{"compound": "KWO3", "space_group": "Pm-3m", "system": "(310) surface", "method": "r2SCAN+rVV10", "surface energy σ [J m-2]": 1.41}
{"compound": "MgHf2TiN4", "space_group": "P3_121", "system": "(10-11) facet", "method": "r2SCAN meta-GGA", "surface energy σ [J m-2]": 1.53}
{"compound": "K3NaSn2Se", "space_group": "Fd-3m", "system": "(311) facet", "method": "r2SCAN+rVV10", "remark": "may be polar", "surface energy σ [J m-2]": 0.35}
{"compound": "CaTa2O4", "space_group": "P-6m2", "system": "(0001) facet", "method": "r2SCAN meta-GGA", "surface energy σ [J m-2]": 1.12}
{"compound": "Hf2RuPdAs2", "space_group": "I-42d", "system": "(211) surface", "method": "r2SCAN meta-GGA", "remark": "may be polar", "surface energy σ [J m-2]": 1.85}
{"compound": "Ni2SeS", "space_group": "R3m", "system": "(10-10) facet", "method": "r2SCAN meta-GGA", "surface energy σ [J m-2]": 0.64}
{"compound": "Li2BaTiSe4", "space_group": "I-42m", "system": "(110) facet", "method": "r2SCAN+rVV10", "surface energy σ [J m-2]": 0.48}
{"compound": "ZrNi4Cd", "space_group": "F-43m", "system": "(100) facet, without spin polarization", "method": "r2SCAN meta-GGA", "surface energy σ [J m-2]": 2.15}